{"formula": "Ti2CoPtSi2", "sg": "P21/m", "case": "ε_[100] = +3.6%, uniaxial", "xc": "SevenNet-0 (machine-learned potential)", "volume [A^3/atom]": 14.1}
{"formula": "PbCd2S3", "sg": "Cc", "case": "-3.6% uniaxial strain along [010]", "xc": "GGA-PBE", "me* [m₀]": 0.62}
{"formula": "filled skutterudite EuOs4Sb12", "xc": "MACE-MPA-0 (machine-learned potential)", "volume [A^3/atom]": 24.5}
{"formula": "HfZrTi2O8", "sg": "C2/m", "case": "+0.5% biaxial strain in the (100) plane", "xc": "r²SCAN", "me* [m₀]": 1.00}
{"formula": "ZrSSe", "sg": "P3m1", "case": "+2.4% uniaxial strain along [11-20]", "xc": "PBE+D3(BJ)", "E(ε) − E(0) [meV per atom]": 4.500, "uniaxial stress (tension positive) [GPa]": 2.602}
{"formula": "Ta4NbCr3C4", "sg": "Pm", "xc": "MACE-MPA-0 (machine-learned potential)", "formation enthalpy [eV/atom]": -0.37}
{"formula": "ordered W0.5Mo0.5O3", "sg": "P4mm", "case": "at 3 gigapascals", "xc": "MACE-MPA-0 (machine-learned potential)", "minimum optical phonon frequency ω_min at the Γ point (imaginary modes negative) [cm-1]": -93.20}
{"formula": "ordered InSbSe0.5Te2.5", "sg": "Cm", "xc": "LDA", "remark": "doubtful", "mean density of states in a window of roughly ±0.2 eV centred on EF [states/eV per atom]": 0.242}
{"formula": "ordered BaHf0.5Zr0.5O3", "sg": "P4/mmm", "xc": "GGA-PBEsol", "formation enthalpy [eV/atom]": -3.44}
{"formula": "ordered Cd0.75Zn0.25S0.75Se0.25", "sg": "P3m1", "xc": "GGA-PBEsol", "volume [A^3/atom]": 24.0}
{"formula": "Sb2Fe2P3Cl3", "sg": "Pmm2", "xc": "SevenNet-l3i5 (machine-learned potential)", "remark": "doubtful: it relaxed to a cell whose proportions differ from the given one's by over 8%", "volume [A^3/atom]": 21.7}
{"formula": "MgZn4O5", "sg": "I-4m2", "case": "+1% biaxial strain in the (110) plane", "xc": "GGA-PBEsol", "lattice strain perpendicular to the (110) planes [%]": -1.542}
{"formula": "HfCoNiSi2", "sg": "I-4m2", "xc": "GGA-PBE", "net magnetization [μ_B/atom]": 0.18}
{"formula": "MgCuFeF6", "sg": "P321", "xc": "PBE+U", "volume [A^3/atom]": 12.0}
{"formula": "MoPtS4", "sg": "P-6m2", "case": "ε_[11-20] = +0.8%, uniaxial", "xc": "GGA-PBE", "computed band gap [eV]": 0.00}
{"formula": "PbSi4C5", "sg": "R3m", "xc": "r²SCAN", "me* [m₀]": 0.37}